Simulation summary

[r²SCAN+rVV10] Sn2CdAs2 (112) (I41/amd): vacuum work function = 4.91 eV
[derived from HSE06, and from the study of doping limits (r²SCAN, against HSE06's band edges)] GaZnCuSe3 (I-42d): energy span from the hole-doping limit to the electron-doping limit = 0.94 eV
[r2SCAN meta-GGA] chalcopyrite MgSiAs2 (102) (remark: on (102), nearest to As and Si): ΔE‡_diss from H2(g) (r²SCAN) = 0.454 eV, dissociation barrier of adsorbed H2 (r2SCAN) = 0.56 eV, r2SCAN transition-state energy for H2 dissociation = 0.45 eV
[r2SCAN meta-GGA] Zr8O2N3 (C2/m), (221) surface: vacuum work function = 3.63 eV
[r2SCAN meta-GGA] Fe6MnGe6 (P6/mmm): calculated density = 7.76 g/cm³, signed distance to the hull of all other phases (positive above) = 37 meV atom⁻¹, E_coh = 4.23 eV/atom, DOS(EF) = 0.40 per eV per atom
[r²SCAN+rVV10] TiS3 (P21/m): calculated density = 3.22 g/cm³, signed distance to the hull of all other phases (positive above) = -24 meV atom⁻¹, E_coh = 4.68 eV/atom [experiment: density = 3.22 g/cm³ (pycnometry)]
[AMSET in r²SCAN with spin-orbit coupling] GeSeS (I212121), temperature: 300, carriers: holes, doping: 19: hole mobility at 300 K (AMSET) = 17 cm² V⁻¹ s⁻¹, thermoelectric power from AMSET for 10¹⁹ holes/cm³ at 300 K = 344 uV/K, maximum p-type power factor at 300 K from AMSET = 9.6 μW/(cm K²)
[r2SCAN meta-GGA] ordered ZnSiSb0.5As1.5 (C2): calculated density = 4.84 g/cm³, signed distance to the hull of all other phases (positive above) = 32 meV atom⁻¹, E_coh = 3.12 eV/atom
[r2SCAN meta-GGA] RhPrSi2 (001) (Cmcm): surface energy γ = 1.34 J/m2
[r²SCAN+rVV10] ordered ZnTe0.25S0.75 (Pmn21): theoretical smallest direct band-gap energy Eg,dir = 2.30 eV, theoretical band gap including spin-orbit coupling = 2.23 eV
[HSE06 hybrid DFT] PbMgP2 (I-42d): theoretical smallest direct band-gap energy Eg,dir = 1.12 eV
[r2SCAN meta-GGA] HfCs2O3 (Cmcm): r2SCAN electronic dielectric constant = 3.28
[r2SCAN meta-GGA] NiLa2P (Cmcm): K0 = 57 GPa
[HSE06 hybrid DFT] Ga2BaTe4 (I422): ΔHf = -0.94 eV/atom
[DFT-LDA] GaTi3O (Cmcm): K0 = 178 GPa
[band alignment (HSE06, as a correction to r²SCAN)] Bi2Si3O9 (10-10) (P63/m), against: GaN: HSE06 conduction band offset relative to GaN = 0.00 eV, HSE06 hole injection barrier from GaN = 2.07 eV, HSE06 limiting barrier height for carriers from GaN = 0.00 eV
[RPBE] ZnZr3N (130) (Cmcm): DFT (RPBE) adsorption energy for O* = -2.848 eV
[r2SCAN meta-GGA] Fe8Mn (I4/mmm): calculated density = 7.79 g/cm³, signed distance to the hull of all other phases (positive above) = 47 meV atom⁻¹, E_coh = 4.46 eV/atom, DOS(EF) = 0.70 per eV per atom
[RPBE] ZnCu2Y2 (001) (Immm): DFT (RPBE) adsorption energy for H* = -0.49 eV, E_ads of OH (RPBE) = -2.11 eV, RPBE adsorption energy difference ΔE_H − ΔE_OH = 1.62 eV
[HSE06 hybrid DFT] MoCa3N4 (Pmn21): ΔHf = -1.01 eV/atom
[r2SCAN meta-GGA] Ta4SrNa3O12 (Amm2): magnetic moment = 0.00 Bohr magnetons per atom
[r2SCAN meta-GGA] MoRu3Ba12O28 (P1) (remark: the magnetic order is undecided): magnetic moment = 0.05 Bohr magnetons per atom
[r2SCAN meta-GGA] Pb2WO5 (C2/m), (20-1) surface: surface energy γ = 0.38 J/m2
[r²SCAN, against HSE06's band edges] B3 ZnO, zinc-site copper: donor ionization energy = 1.46 eV, energy separation between the deepest defect level and the nearest band edge = 0.94 eV
[r²SCANh] cassiterite (SnO2): ΔHf = -1.86 eV/atom [experiment: formation enthalpy = -138.8 kcal/mol (rutile)]
[r²SCAN+U] Ta16CrNi7O48 (C2/m): ΔHf = -2.81 eV/atom
[r2SCAN meta-GGA] Ti3CO (C2/c), (110) surface: vacuum work function = 2.97 eV
[r2SCAN meta-GGA] Ag3Gd2CsTe5 (Cmcm): largest local moment = 7.02 μB, magnetisation μ0M = 0.00 T, energy by which FM order is favored over the best competing order = -2 meV per magnetic atom
[HSE06 hybrid DFT] ordered Mg0.5Cd0.5O (R-3m): theoretical VBM–CBM gap = 2.98 eV
[r2SCAN meta-GGA] Sn3Pd12Ta (P4/mmm): calculated density = 11.89 g/cm³, signed distance to the hull of all other phases (positive above) = 0 meV atom⁻¹, E_coh = 4.67 eV/atom, DOS(EF) = 0.16 per eV per atom
[r2SCAN meta-GGA] L12 AgCu3, interstitial oxygen: single-atom oxygen binding energy in the host = 1.05 eV, volume occupied by a single inserted O atom = 8.7 Å3, change in the cell's net magnetic moment due to a single oxygen interstitial = 0.00 μB
[r2SCAN meta-GGA] TiTe (P63/mmc) (remark: the magnetic order is undecided): largest local moment = 1.33 μB, magnetisation μ0M = 0.00 T, abs(P(EF)) = 0.00 %